Simulation summary

compound & symmetry & system & functional & N vibrational energy ħω (lowest of three modes, frozen host lattice) [meV] & N LVM energy (middle of 3 modes, fixed host) [meV] & highest of the three localised-mode energies of nitrogen (frozen host) [meV] \\
\hline
Ag & Fm-3m & interstitial N, most stable site, N next to 6 Ag & r2SCAN & 46 & 46 & 46 \\
Si2 Ta1 & P6$_2$22, #180 & N in an interstitial position (N$_{i}$), most stable site, N next to 2 Si and 1 Ta & r2SCAN & 44 & 90 & 100 \\